NaCa2Se in P4/nmm was studied in DFT-r2SCAN, where its density equals 2.26 g/cm^3, its energy above the convex hull of competing phases equals 30 meV atom⁻¹, its cohesive energy Ec equals 3.07 eV/atom and its N(EF) equals 0.41 per eV per atom.

In2W2O5 in P21/c was studied in r²SCAN+rVV10, where its density equals 8.53 g/cm^3, its energy above the convex hull of competing phases equals 36 meV atom⁻¹, its cohesive energy Ec equals 5.79 eV/atom and its N(EF) equals 0.20 per eV per atom.

NdYSc2O6 in Ibca was studied in DFT-r2SCAN, where its density equals 4.99 g/cm^3 and its energy above the convex hull of competing phases equals 98 meV atom⁻¹.

CuFeTeS in P3m1 was studied in DFT-r2SCAN, where its density equals 5.32 g/cm^3, its energy above the convex hull of competing phases equals 108 meV atom⁻¹, its cohesive energy Ec equals 3.69 eV/atom and its N(EF) equals 0.26 per eV per atom.

B29P in P1 (treated as non-magnetic) was studied in DFT-r2SCAN, where its density equals 2.47 g/cm^3 and its cohesive energy Ec equals 6.10 eV/atom.

Within r²SCAN+rVV10, TlSb in F-43m is found to have a density of 7.37 g/cm^3, an energy above the convex hull of competing phases of 154 meV atom⁻¹, a cohesive energy Ec of 2.44 eV/atom and a N(EF) of 0.07 per eV per atom.

Within r²SCAN+rVV10, BiNbSe4 in P3 is found to have a density of 6.57 g/cm^3, an energy above the convex hull of competing phases of 31 meV atom⁻¹ and a N(EF) of 0.19 per eV per atom.

Within DFT-r2SCAN, La2Ge2VN5 in Cmc2_1 is found to have a density of 5.31 g/cm^3, an energy above the convex hull of competing phases of 179 meV atom⁻¹, a cohesive energy Ec of 5.33 eV/atom and a N(EF) of 0.01 per eV per atom.